amorphous Al2O3 with 7.2 F per nm², surface Al atom (bonded to 3 O and F; 1.7 Å below the adsorbate-free surface's top heavy atom) beside reacted InMe3 (split into C2H6In (on F) and CH3 (on Al)), coverage 0.90 per nm²; r2SCAN on r2SCAN+rVV10 geometries (remark: one small patch, and a learned potential made the glass; the surface is metastable, as it has a lower form; other products may be lower); ground-state Bader charge of Al 2.49 e; Bader charge of Al with the core hole (hole charge included) 2.98 e